{"formula": "Ca2Pd2Ru2SiGe3", "sg": "C2", "xc": "r²SCAN", "density of states within about 0.4 eV of the Fermi level [states/eV per atom]": 0.377, "highest zone-centre vibration of the computed cell [cm⁻¹]": 353.8, "energy of mixing from CaPdRuGe2 and CaPdRuSi2 in the I-4m2 structure [meV/atom]": -1.632}
{"formula": "Rb2NaCaF6", "sg": "Fm-3m", "case": "P = 3 GPa", "xc": "r²SCAN", "remark": "doubtful: a missing or small moment may come from starting with too little spin, or none", "density of states within about 0.2 eV of the Fermi level [states/eV per atom]": 1.945}
{"formula": "Cd3HgS2Te2", "sg": "P3m1", "xc": "GGA-PBEsol", "volume [Å³ per atom]": 29.3}
{"formula": "Ag2BrI", "sg": "P42cm", "xc": "rVV10", "remark": "without LO-TO splitting", "top optical phonon [cm⁻¹]": 231}
{"formula": "NiTeSe4", "sg": "P-1", "case": "fixed PtTeSe4 cell", "xc": "r2SCAN+rVV10", "remark": "without LO-TO splitting", "top optical phonon [cm⁻¹]": 251}
{"formula": "LaNi2Sn", "sg": "R-3m", "xc": "r²SCAN", "resistivity from phonons at 300 K (in the basal plane) [μΩ cm]": 24.27, "resistivity from phonons at 300 K (along c) [μΩ cm]": 87.12, "electron-phonon coupling constant λ": 0.586, "electrons' mean free path at 300 K [nm]": 4.249}
{"formula": "SrAlSiO4F", "sg": "C2/c", "xc": "GGA-PBEsol", "remark": "doubtful", "hole mass (harmonic mean over directions) [m_e]": 1.984}
{"formula": "InZrAg", "sg": "P63/mmc", "xc": "BLYP", "density of states within about 0.2 eV of the Fermi level [states/eV per atom]": 0.842}
{"formula": "Fe3Se", "sg": "Cmcm", "xc": "DFT-LDA", "density of states within about 0.2 eV of the Fermi level [states/eV per atom]": 0.918, "spin polarisation near the Fermi level [%]": -43.92, "largest spin moment on one atom [μB]": 2.781}
{"formula": "BeMg3Se4", "sg": "I-42m", "case": "fixed BeMg3S4 cell", "xc": "r²SCAN", "remark": "without LO-TO splitting", "top optical phonon [cm⁻¹]": 559}
{"formula": "Cd3Zn3SeTe5", "sg": "P3m1", "case": "+1% uniaxial strain along [0001]", "xc": "Stillinger-Weber (force field)", "energy relative to the unstrained cell [meV/atom]": 0.627, "uniaxial stress, positive in tension [GPa]": 0.673}
{"formula": "MgZn2PBr3", "sg": "Pm", "xc": "evGW@r2SCAN", "calculated band gap [eV]": 4.00}
{"formula": "MgHgS2", "sg": "P3m1", "xc": "GGA-PBEsol", "remark": "without LO-TO splitting", "top optical phonon [cm⁻¹]": 351}
{"formula": "Ag3O", "sg": "P-31m", "xc": "GGA-PBEsol", "density of states within about 0.4 eV of the Fermi level [states/eV per atom]": 0.219}
{"formula": "TiCuGeSi", "sg": "P4/nmm", "xc": "HSEsol", "calculated band gap [eV]": 0.00}
{"formula": "MnIrCo4", "sg": "F-43m", "xc": "HSE", "energy of formation [eV per atom]": -0.11}
{"formula": "Al2S3", "sg": "P3m1", "case": "on the lattice of Al2Se3", "expt.": "unstrained Al2S3 (P61): band gap = 4.1 eV", "xc": "DD-RSH-CAM", "calculated smallest direct gap [eV]": 3.927}
{"formula": "Sr4Te3", "sg": "R-3m", "case": "P = 1 GPa", "xc": "PET-OMat-S+D3(BJ) (machine-learned potential)", "lowest optical phonon at the zone centre (negative if imaginary) [cm⁻¹]": 42.01}
{"formula": "TiNb5", "sg": "Cmmm", "case": "P = 7.5 GPa", "xc": "HSE03", "volume [Å³ per atom]": 17.0}
{"formula": "SrPdF6", "sg": "Fm-3m", "case": "+1% equibiaxial strain in (001)", "xc": "HSE", "volume [Å³ per atom]": 20.3}
{"formula": "LaAg4In", "sg": "F-43m", "xc": "GGA-PBEsol", "remark": "without LO-TO splitting", "top optical phonon [cm⁻¹]": 227}
{"formula": "Na2PbI4", "sg": "Cmmm", "xc": "GGA-PBEsol", "lowest optical phonon at the zone centre (negative if imaginary) [cm⁻¹]": 30.14, "mean electronic relative permittivity": 4.425, "long-wavelength refractive index (mean over directions)": 2.103}
{"formula": "half-Heusler TiPtGe", "case": "ε_[001] = +1%, uniaxial", "xc": "HSE", "calculated band gap [eV]": 1.63}
{"formula": "K2ZnO2", "sg": "I4/mmm", "xc": "SevenNet-0 (machine-learned potential)", "volume [Å³ per atom]": 21.3}
{"formula": "Ca4PdPtAu2P4", "sg": "Imm2", "xc": "HSEsol", "volume [Å³ per atom]": 19.9}
{"formula": "Hg6SeSTe4", "sg": "C2", "xc": "optPBE-vdW", "volume [Å³ per atom]": 32.1}
{"formula": "VCoGa2", "sg": "P4/mmm", "xc": "GGA-PBEsol", "remark": "without LO-TO splitting", "top optical phonon [cm⁻¹]": 284}
{"formula": "YScSbAsO8", "sg": "I-4m2", "xc": "HISS", "mean electron mass [electron masses]": 0.58}
{"formula": "CoNi3Cu2Sn2", "sg": "Fmmm", "case": "at 6 GPa", "xc": "r²SCAN", "volume [Å³ per atom]": 12.5}
{"formula": "PbC2N2S2", "sg": "C2/c", "expt.": "formation enthalpy = 27.5 kcal/mol (298 K)", "xc": "r²SCAN", "energy of formation [eV per atom]": 0.01}
{"formula": "Y4Te3Se2S2", "sg": "C2", "xc": "DFT-LDA", "remark": "doubtful: it includes the strain energy of another functional's geometry", "energy of formation [eV per atom]": -1.68}
{"formula": "PbGe2F6", "sg": "C2/m", "xc": "r²SCAN", "remark": "doubtful: two programs disagree under PBEsol", "lattice constant c [Å]": 4.558}